Simulation summary

Nb6Ni7(10-11) slab [R-3m, rhombohedral], d_slab = 8.2 Å / DFT-r2SCAN / work function: 4.17 eV
PdCu2Sn2(11-20) slab [P-6m2, hexagonal], d_slab = 6.6 Å / DFT-r2SCAN / work function: 4.64 eV
MnFe3Ni2(001) slab [C2/m, monoclinic], d_slab = 15.6 Å / DFT-PBEsol (remark: doubtful) / work function: 4.64 eV
Ti2MoNi(110) slab [P4/mmm, tetragonal], d_slab = 8.7 Å / optB88-vdW / work function: 3.94 eV
Ru3RhAl4 [I4/mmm], (100) surface, 4.2 Å film / DFT-r2SCAN / work function: 4.74 eV
WPt4 [I4/m], (110) surface, 4.4 Å film / DFT-PBEsol / work function: 5.39 eV
NbAu2(001) slab [I4/mmm, tetragonal], d_slab = 6.0 Å / HISS / work function: 4.31 eV
Zr6ZnSb2(10-10) slab [P-62m, hexagonal], d_slab = 19.8 Å / DFT-PBEsol / work function: 3.76 eV
Mg2ZnSi(010) slab [Amm2, orthorhombic], d_slab = 9.7 Å / DFT-HSE06 / work function: 4.14 eV
Ag2Al(100) slab [C2/c, monoclinic], d_slab = 3.5 Å / DFT-PBEsol / work function: 4.48 eV
SrZnIn2Sn [I4mm], (100) surface, 4.7 Å film / DFT-HSE06 / work function: 3.92 eV
Ta5W(010) slab [Cmmm, orthorhombic], d_slab = 20.8 Å / DFT-HSE06 / work function: 4.98 eV
CaMn4Ge6(001) slab [I-42m, tetragonal], d_slab = 13.1 Å / HSEsol (remark: doubtful) / work function: 5.12 eV
CoNi(11-20) slab [P-6m2, hexagonal], d_slab = 7.3 Å / BEEF-vdW / work function: 4.64 eV
Ta2Nb5, (0001) film, about 13 Å thick ({111} on the underlying cubic axes), with Mo for the outermost Ta / HISS / work function: 4.15 eV
RuNi5(001) slab [Pmmn, orthorhombic], d_slab = 10.0 Å / DFT-r2SCAN / work function: 4.22 eV
La4SnSe3 [I4/mmm], (100) surface, 15.4 Å film / DFT-r2SCAN / work function: 2.75 eV
Sn2S3Te, Sb substituting for S (site 2 of 3) in a sheet, 1 in 18 / TM (remark: doubtful) / work function: 5.54 eV
LaSb2(010) slab [P21/c, monoclinic], d_slab = 7.3 Å / DFT-PBEsol / work function: 3.62 eV
Cu6InSn(11-20) slab [P-6m2, hexagonal], d_slab = 13.6 Å / DFT-r2SCAN / work function: 4.39 eV
ZrPt2Si2(100) slab [P4/nmm, tetragonal], d_slab = 5.8 Å / r²SCAN+SOC / work function: 4.73 eV
Ti2NiAs [P21/m], (010) surface, 7.1 Å film / DFT-HSE06 / work function: 3.62 eV
Ta4W [I4/m], (100) surface, 7.3 Å film / DFT-HSE06 / work function: 4.08 eV
CaY3(10-11) slab [P63/mmc, hexagonal], d_slab = 8.5 Å / DFT-HSE06 / work function: 2.98 eV
K2IrO4(001) slab [C2/m, monoclinic], d_slab = 17.4 Å / DFT-r2SCAN / work function: 3.16 eV
Pd2Au6Al [C2/m], (100) surface, 21.1 Å film / DFT-r2SCAN / work function: 4.93 eV
Mg4Au2Sn(0001) slab [R-3m, rhombohedral], d_slab = 7.7 Å / WC / work function: 3.35 eV
GdNi4As2 [P42/mnm], (100) surface, 10.8 Å film / DFT-HSE06 (remark: doubtful) / work function: 4.75 eV
HfPd4Au4(001) slab [I4/mmm, tetragonal], d_slab = 5.8 Å / DFT-r2SCAN / work function: 4.80 eV
HfTiSi(101) slab [P4/nmm, tetragonal], d_slab = 9.9 Å / AM05 / work function: 2.38 eV
Ti3Sn(100) slab [I4/mmm, tetragonal], d_slab = 8.0 Å / DFT-r2SCAN / work function: 4.09 eV
Pd4Ag3Ga [I4/mmm], (100) surface, 8.3 Å film / DFT-PBEsol / work function: 4.72 eV